{"formula": "formation of Ge(OH)₃(ONH₂) and SiH₃(OH) from NH₂OH and Ge(OH)₃(OSiH₃) in aqueous solution", "case": "purely implicit solvation in pure water, undissociated molecules at 1 M", "xc": "ωB97M-V/C-PCM//B3LYP-D4", "remark": "checked against only a few measurements", "reaction Gibbs energy Δ_rG at 25 °C [kJ/mol]": 16.1}
{"formula": "Si", "sg": "Fd-3m", "case": "Fe on Si's site at the perfect screw dislocation, Burgers vector 1/2⟨110⟩, line along ⟨110⟩, core structure: glide set, reconstructed with a double period, one defect per 15.4 Å of line", "xc": "dielectric-dependent r2SCAN hybrid on r2SCAN geometries", "remark": "the same calculation in r2SCAN missed its lab check", "dislocation binding energy with the Fermi level at the middle of the band gap, positive if attractive, defect charge -1 in the bulk and 0 at the dislocation core [eV]": 1.26}
{"formula": "a free-standing (-111) film of 8 cation layers cut from monoclinic (P21/c) Hf0.5Zr0.5O2", "case": "Hf and Zr in alternate planes, with 4 H2O taken up on each face per 44 Å² cell", "xc": "r2SCAN+rVV10", "remark": "not checked against measurements; some molecules are loosely bound and turn easily; sensitive to the arrangement of H", "average bond length in cation layer 1 from the surface with the higher vacuum level [Å]": 2.143, "average bond length in cation layer 2 from the surface with the higher vacuum level [Å]": 2.134, "average bond length in cation layer 3 from the surface with the higher vacuum level [Å]": 2.134, "average bond length in cation layer 4 from the surface with the higher vacuum level [Å]": 2.134, "average bond length in cation layer 5 from the surface with the higher vacuum level [Å]": 2.134, "average bond length in cation layer 6 from the surface with the higher vacuum level [Å]": 2.134}
{"formula": "clean TiN(100) surface", "case": "tricarbonyl(2,3-dimethylbutadiene)ruthenium adsorbed on a full inhibitor layer of butanal (bound by butanal → C4H7O* + ½ H2; 5.6 per nm²), less one molecule per cell,, 1.78 nm² slab cell, gas phase at 10 Pa", "xc": "transition-state theory on rev-vdW-DF2//r2SCAN+rVV10", "remark": "not checked against measurements; its electronic state is in doubt; with estimated vibrations", "log10(θ) at adsorption-desorption equilibrium for the intact molecule, 250 °C, reactions ignored": -11.0}